Mg atom occupying an Hf site in amorphous Hf41Si11N48, averaged over sites; RPBE on r2SCAN geometries (remark: not checked against measurements; a learned potential made the glass); E_f of the substitutional defect relative to bulk Mg and bulk Hf 1.24 eV
amorphous In-Zn oxide (In:Zn = 2:1), In atom (bonded to 5 O; 3.49 Å from the defect) at an O vacancy (charge +2; the missing O was bonded to 3 In; nearest metals In at 2.0 Å, In at 2.5 Å, In at 3.4 Å, In at 3.5 Å and In at 3.7 Å); HSE06 on r2SCAN geometries (remark: such values missed their lab check, which had only other elements; a learned potential made the glass); ¹¹⁵In NMR quadrupolar coupling parameter C_Q -129 MHz
(101) surface of α-cristobalite SiO2 with 4.9 Q³ silanols/nm², band of the rock of CH3 bonded to N (mixed with the bend of OH bonded to Si; the higher in wavenumber of 2 such; one mode per cell) at the reacting site after the step O-HfCl3* + MeNH2 → O-HfCl2(NHMe)* + HCl (earlier: HfCl4 binds at O-H and loses Cl as HCl), computational cell 1.6 nm² in area; rev-vdW-DF2 (remark: not checked against measurements; the product may have lower forms); IR intensity per cell with the field normal to the surface 0.0 km/mol
OH- and H-passivated Si(100)-2×1 with one of each per dimer, lined up on opposite sides of the dimer row, reaction O-H* + O-Ti(NMe2)3* → (O)2Ti(NMe2)2* + HNMe2 (later ligand exchange; following O-H* + Ti(NMe2)4 → O-Ti(NMe2)3* + HNMe2; the grafted Ti is bonded to one O of the surface), simulation box cross-sectional area: 1.18 nm2; RPBE//r2SCAN+rVV10 (remark: not checked against measurements; may be largely strain); reaction energy to the separated products -0.65 eV; reaction energy to the bound products, pre-desorption -0.18 eV; desorption energy of the gaseous byproduct -0.47 eV
MoS2, 6 layers, stacked AbA BcB CaC BcB CaC BcB, stacking written from the bottom layer up, anion sites capitalized; HSE06 on r2SCAN+rVV10 geometries (remark: not checked against measurements); absolute Γ-point VBM position (referenced to the vacuum above) -5.715 eV; contribution of layer 1 from the bottom to the valence band maximum 2 %; contribution of layer 2 from the bottom to the valence band maximum 14 %; contribution of layer 3 from the bottom to the valence band maximum 31 %; contribution of layer 4 from the bottom to the valence band maximum 30 %; contribution of layer 5 from the bottom to the valence band maximum 19 %
amorphous indium gallium oxide with an atomic In:Ga ratio of 1:1, In atom (neighbours O at 2.07, 2.10, 2.12, 2.30 and 2.32 Å; nearest metal In at 3.18 Å; 1.93 Å from the defect) at an O vacancy (charge +2; the missing O was bonded to 2 In and 1 Ga; nearest metals In at 1.9 Å, In at 2.3 Å, Ga at 2.6 Å, Ga at 3.1 Å and In at 3.2 Å); HSE06 on r2SCAN geometries (remark: such values missed their lab check, which had only other elements; a learned potential made the glass); ¹¹⁵In NMR quadrupolar coupling parameter C_Q -309 MHz; quadrupolar asymmetry 0.74
ordered In0.25Al0.75P [P-43m, No. 215], Ni at the Al position, chemically ordered alloy, growth conditions giving the lowest formation energy, Δμ(Ni) = -0.66 eV, Δμ(Al) = -1.19 eV with respect to elemental Ni and Al; r2SCAN with HSE06 band edges (remark: an unsure finite-size correction; not checked against measurements); defect formation energy at the valence band maximum (q = -3) 7.86 eV
gas-to-solid reaction forming one CoSi2(s) from Co(CO)4(g) and 2 SiH3CH3(g), with 4 CO(g), 2 H2(g) and 2 CH4(g) as by-products; ωB97M-V with measured sublimation enthalpies and rev-vdW-DF2's formation energy of the solid (remark: this method missed its lab check); ΔH_rxn(298 K) -2.04 eV
gallium(III) arsenide [F-43m, No. 216], O_As at the As core of the perfect 60° dislocation, Burgers vector 1/2⟨110⟩, line along ⟨110⟩, glide plane (111), core structure: glide set, with a 5/7 ring and a single period, one defect per 16.0 Å of line; r2SCAN; d_NN(O), bulk, q = +1 2.01 Å; Löwdin partial charge of O in the bulk for the +1 charge state -0.67 e
unfunctionalized TiN(100), ordered monolayer of the alcohol C10H5F17O (R-OH → RO* + ½ H2, R = 1H,1H,2H,2H-perfluorodecyl), coverage 2.8 molecules nm⁻², 1 per surface cell; r2SCAN+rVV10 on rev-vdW-DF2 geometries (remark: this kind of calculation missed its lab check; such changes were mostly too negative); ΔWF upon coating 0.96 eV
Zr_Ir in IrSi(011) (Si-terminated, site depth 0.6 Å), off-site relaxation of Zr, indices for a cell with b < a < c; RPBE on rescaled rev-vdW-DF2 geometries (remark: the same calculation in rev-vdW-DF2 missed its lab check on pure metals; reference state: a whole plane shifted sideways, so it may depend on the slab's size); segregation energy relative to the equivalent site 3.5 Å below the surface (negative if this site is favored) -0.09 eV
pristine (0001) facet of α-phase Al2O3, Ta atom (bonded to 5 N) of intact adsorbed Ta(NMe2)5, 0.73 nm⁻² coverage; r2SCAN+rVV10 (remark: partly dissociated, with a bond stretched by over 18%; at best metastable, as a reacted form is lower); shortest Ta-N bond distance 1.95 Å; maximum Ta–N bond length 2.44 Å; vertical position with respect to the top non-H surface atom prior to adsorption 3.3 Å